DFT results

We ran r2SCAN+rVV10 on Zr3S4Te2 (No. 164) (+1% (0001) biaxial strain) and found that its perpendicular strain ε⊥ along the (0001) normal is -0.566 %. We ran GGA-PBEsol on Hf3TaN4 (P4/mmm) and found that its E_f is -1.7 eV per atom. We ran r²SCAN on BaMg2As2 (No. 139) (remark: without LO-TO splitting) and found that its maximum zone-center phonon frequency (no LO-TO splitting) is 308 cm^-1. We ran r²SCAN on Zr4CN3 (R-3m) and found that its density of states within about 0.2 eV of the Fermi energy is 0.296 states/eV per atom. When RhNiZn2 (No. 123) is calculated with LDA, the wavenumber of the lowest-lying optical phonon at the Brillouin zone centre (negative if imaginary) is 88.09 cm^-1. When YScCd (No. 107) is calculated with r²SCAN, the density of states within about 0.2 eV of the Fermi energy is 1.548 states/eV per atom, the mean carrier speed at the Fermi energy is 1.998 10⁵ m/s, the intraband plasma frequency ωp (isotropic average) is 2.895 eV, the ħω_p,ab is 3.041 eV, the free-carrier plasma energy in the c direction is 2.579 eV and the direction-averaged resistivity scaling figure of merit (ρ0λ) is 14.59 10⁻¹⁶ Ω m². When Tl3SbSe3 (No. 160) is calculated with PET-OMAD-S (machine-learned potential), the VRH shear modulus G is 8.75 GPa, the Hill Young's modulus EH is 23.33 GPa, the second-order elastic constant C11 is 36.46 GPa, the second-order elastic constant C12 is 13.47 GPa, the second-order elastic constant C13 is 19.48 GPa and the second-order elastic constant C33 is 31.44 GPa. When MgCd3Se2S2 (Cmm2) is calculated with GGA-PBEsol, the volume is 26 A^3/atom. We ran GGA-PBEsol on Sn2GeSi (No. 25) (-0.75% (001) biaxial strain) and found that its calculated band gap is 0.0 eV. When Sn3PtS4Se4 (P3m1) is calculated with LDA (remark: doubtful: it includes the strain energy of another functional's geometry), the E_f is -0.5 eV per atom. When GeC7 (No. 215) is calculated with r²SCAN, the maximum zone-centre vibrational frequency of the computational cell is 1234 cm^-1 and the ΔE_mix vs. Fd-3m Ge and Fd-3m C is 703.3 meV/atom. We ran PET-MAD-S 1.6 (machine-learned potential) on Ba2Ca3Ge (No. 166) and found that its bulk modulus is 16 GPa. We ran AM05 on GaBiTe2 (R-3m) and found that its E_f is -0.2 eV per atom. When Mg2HfZr7Zn2 (No. 107) (+3% strain applied along the [001] axis) is calculated with r²SCAN, the volume is 22 A^3/atom. We ran PET-MAD-S 1.6 (machine-learned potential) on Fr2AsIBr4 (I4mm) and found that its VRH shear modulus G is 5.28 GPa, its Hill Young's modulus EH is 13.86 GPa, its second-order elastic constant C11 is 16.25 GPa, its second-order elastic constant C12 is 9.07 GPa, its second-order elastic constant C13 is 10.94 GPa and its second-order elastic constant C33 is 16.35 GPa. When ScBiO4 (C2/c) is calculated with r²SCAN (remark: without LO-TO splitting), the maximum zone-center phonon frequency (no LO-TO splitting) is 646 cm^-1. When MgZn5CdSe7 (No. 8) is calculated with HSE06, the calculated band gap is 2.3 eV. When YZn3Al2 (P6/mmm) is calculated with GGA-PBEsol, the basal-plane resistivity scaling figure of merit (ρ0λ) is 11.80 10⁻¹⁶ Ω m², the out-of-plane (c-axis) ρλ product is 11.56 10⁻¹⁶ Ω m², the VRH Poisson's ratio is 0.265, the longitudinal wave velocity of the polycrystalline aggregate is 5.116 km s⁻¹, the shear sound speed (polycrystalline) is 2.893 km s⁻¹ and the Debye temperature from elastic wave velocities is 372.2 K. When BaMg3C4N8 (No. 166) is calculated with HSE06 (remark: doubtful: the cell and its end members may not have kept one structure), the enthalpy of mixing ΔH_mix from the R-3m end members MgCN2 and BaCN2 is 114.4 meV/atom. When ScCo3B2 (P6/mmm) is calculated with PET-OMat-S (machine-learned potential), the maximum zone-centre vibrational frequency of the computational cell is 733.1 cm^-1. When Y2AgPt5P2 (No. 107) is calculated with PET-MAD-S 1.6 (machine-learned potential), the shear sound speed (polycrystalline) is 2.110 km s⁻¹ and the Debye temperature from elastic wave velocities is 270.3 K. We ran PET-OMat-S (machine-learned potential) on MnRhPtIn (No. 216) and found that its volume is 16 A^3/atom. When Mg2Zn3S4Te (No. 160) is calculated with GGA-PBEsol, the volume is 22 A^3/atom. We ran GGA-PBEsol on RbMgZnBO3Br2 (No. 146) and found that its E_f is -2.1 eV per atom.